{"formula": "UAuBi₂", "sg": "#129", "xc": "r2SCAN meta-GGA", "theoretical band gap [eV]": 0.00}